Calculated properties

Task: estimate the r2SCAN result for the interface between hcp Ru(0001) and fcc Al(111) (listed from the bottom up, strained by up to 2.2%, close-packed rows parallel) (remark: an idealized interface).
Answer: vertical distance between the facing atomic planes of Ru below and Al above 2.03 Å and closest Ru–Al contact between the ruthenium below and the aluminum above 2.58 Å

Q: What does HSE06 on r²SCAN+rVV10 geometries give for Sc_Ga–V_N complex at the 180° (10-10) domain wall in wurtzite GaN (the zigzag inversion boundary IDB*, charge +1, defect at (0.333, 0.667, 0) and (0.333, 0.667, -0.5) of the non-polar parent's cell, one defect per 99 Å² of wall, wall moving held flat) (remark: not checked against measurements; uncorrected for its images' field, which can attract the wall)?
A: The energy barrier for the domain wall to step through the defect in the easier direction is 3.084 eV, the energy barrier for the DW to step through the point defect, hard direction of motion is 3.489 eV, the overall barrier to wall passage through the defect, lower-barrier direction is 3.842 eV and the overall activation energy for the domain wall to cross the defect, harder direction is 3.859 eV.

Task: estimate the RPBE//rev-vdW-DF2 result for H adatom on Rh(111) already carrying 9.9 O atoms/nm² (1.01 nm² cell) (remark: the same calculation in rev-vdW-DF2 missed its lab check on clean surfaces; the search may have missed a lower arrangement of the layer).
Answer: H$_2$(g)-referenced formation energy 0.14 eV and ΔΔE_ads vs. clean surface (positive = weaker binding) 0.51 eV

Q: What does transition-state theory on HSE06-D3(BJ)//r²SCAN+rVV10 give for Si2H6 adsorbed on pristine Si(100) with tilted dimers in a p(2×2) arrangement (1.18 nm² cell, gas at 10 Pa) (remark: not checked against measurements)?
A: The log10(equilibrium coverage) of the molecularly adsorbed species at 250 °C, as a fraction of sites and with reactions neglected is -4.1.

Q: What does r²SCAN with spin–orbit coupling + Boltzmann transport with a constant mean free path give for hexagonal ScPtIn (P-62m) (r2SCAN structure) (remark: the same calculation in r2SCAN missed its lab check; so anisotropic that a polycrystal's value can lie far from the mean)?
A: The n$_H$(295 K) from the magnitude of the mean Hall coefficient is 1.26 ×10²² cm⁻³ and the μ$_H$(295 K) per nm of mean free path is 2.78 cm²/Vs.

Task: estimate the r²SCAN ΔSCF on r²SCAN+rVV10 geometries result for an O atom (in Cl3H2HfO2Y; bonded to Hf and Y) of the adsorbed product of the step Y-O-H* + HfCl4 → Y-O-HfCl3* + HCl (earlier: YCp3 binds at O-H and loses Cp as CpH, then H2O replaces the grafted group's Cp with OH, releasing CpH (twice)) on α-cristobalite SiO$_2$(101) surface with 4.9 single silanol groups per nm² (coverage 0.61 per nm²) (remark: its lab check passed, but had no case like this; one OH had gained or lost an atom beforehand, which the equation doesn't show; the product may have lower forms).
Answer: O 1s core-level binding energy (CLBE, from the surface's pre-adsorption vacuum level, aligned to one measured peak) 536.17 eV, O 1s core-level shift with respect to the substrate line -1.80 eV, O 1s core-level shift excluding final-state screening, relative to the same line of the substrate -0.71 eV and final-state relaxation term in BE(O 1s) − BE(substrate O 1s) -1.09 eV

Task: estimate the scalar-relativistic r²SCAN result for an isolated Be⁰–Y⁰ atom pair (lowest electronic state found, classical scattering by the repulsive part of the potential, by centre-of-mass energy) (remark: not checked against measurements).
Answer: diffusion cross-section Q⁽¹⁾ at E = 100 eV 2.35 Å², diffusion cross-section Q⁽¹⁾ at E = 300 eV 1.22 Å², diffusion cross-section Q⁽¹⁾ at E = 1000 eV 0.522 Å² and diffusion cross-section Q⁽¹⁾ at E = 3000 eV 0.204 Å²

Task: estimate the rev-vdW-DF2 result for an adlayer of HCOO on Mo(321) (1.11 nm² cell) (remark: a forced packing, past saturation).
Answer: integral formation energy per adsorbate at 12.6 nm⁻² coverage, vs. H$_2$O(g), CH$_4$(g) and H$_2$(g) 1.01 eV

Task: estimate the LAK result for orthorhombic LaPd (Cmcm) (r2SCAN structure, axes a < c < b).
Answer: areal ballistic conductance for transport normal to the (111) plane 0.652 ×10¹⁵ S/m²

Task: estimate the HSE06-D3//r²SCAN+rVV10 result for Si$_2$Cl$_6$ adsorbed on a β-Si$_3$N$_4$(0001) surface terminated with 6.0 OH nm⁻² and 6.0 NH nm⁻² (coverage 0.67 per nm², intact) (remark: not checked against measurements; partly dissociated, with a bond stretched by over 18%; the surface is metastable, as it has a lower form; a bond of the surface opens).
Answer: E$_{ads}$ (negative for stable adsorption) -1.05 eV

Task: estimate the ωB97M-V//ωB97X-D3(BJ) result for Si-atom loss from Si(NSi$_2$H$_6$)⁻ to give NSi$_2$H$_6$⁻ in the gas phase (remark: not checked against measurements).
Answer: ΔE$_{diss}$(0 K) 2.35 eV

Q: What does PBEsol give for polar orthorhombic (Pca21) HfO$_2$ with Sc on 18.8% of the cation sites and compensating vacancies on 4.69% of the O sites (stress-free, one quasi-random Hf26Sc6O61 cell, single domain, axis 1 the long one and 3 along the polarization as counted from fluorite) (remark: not checked against measurements; the polar phase is strongly distorted; a more distorted form of the stress-free polar phase is lower; functionals disagree widely)?
A: The d33 piezoelectric coefficient is 1.7 pm/V and the clamped-film piezoelectric coefficient d33,f along c is 1.42 pm/V.

Task: estimate the ωB97M-V//PBE0-D3(BJ) result for the gas-phase reaction IrH(CO)4 → Ir(CO)4 + H (remark: not checked against measurements).
Answer: 298 K enthalpy of reaction 313.1 kJ mol⁻¹

Q: What does rev-vdW-DF2 give for solid C3H6F5NOSi (SMILES C[N+]1(C)O[Si-]1(F)(F)C(F)(F)F) (molecular crystal, space group Pnma, 4 formula units per primitive cell) (remark: this method missed its lab check on differences between like compounds; the molecule's bonding changes as it leaves the crystal; this functional's sublimation energies depend on the pseudopotentials)?
A: The static-lattice sublimation energy is 72.5 kJ mol⁻¹, the solid-to-gas enthalpy change at 298 K is 67.4 kJ mol⁻¹, the crystal dissociation energy into unrelaxed monomers is 78.3 kJ mol⁻¹ and the molecular relaxation energy (gas-phase minimum minus isolated molecule at its crystal geometry) is -5.8 kJ mol⁻¹.

Q: What does ωB97M-V//ωB97X-D3(BJ) give for the gas-phase dissociative ionization e⁻ + SnH2(vinyl) → SnH2⁺ (as loosely held pieces) + C2H3 + 2 e⁻ (remark: not checked against measurements)?
A: The 0 K thermochemical threshold energy is 9.78 eV.

Task: estimate the LAK + Landauer transport result for the hcp Ru(0001) / 3.5 C atoms per nm² / hcp Ru(0001) junction (listed from the bottom up, close-packed rows parallel) (remark: the same calculation in r2SCAN missed its lab check on sharp joins of pure metals; an idealized interface).
Answer: specific resistance 0.414 fΩ m², ⟨R⟩, average electron reflection probability 41.4 % and Landauer–Büttiker conductance per unit area 1.001 ×10¹⁵ S/m²